Simulation summary

(010) AlAs2Ga2Sb surface (space group No. 8), 4.2 Å film by PBEsol+D3 (remark: doubtful: it includes the strain energy of another functional's geometry) -> E_surf 0.70 J/m^2
RbBr, (001) film, about 10 Å thick by rSCAN -> ionization potential (IP) 6.17 eV
Pa3Sb4 (space group No. 220), lanthanum at the protactinium position (LaPa), 1 in 12 by r²SCAN -> energy of substitution -1.62 eV
ordered PtSe1.5Te0.5, two-dimensional crystal by GGA-PBEsol -> lattice parameter a 3.811 Å, geometric thickness (center to center of the outermost atoms) 7.672 Å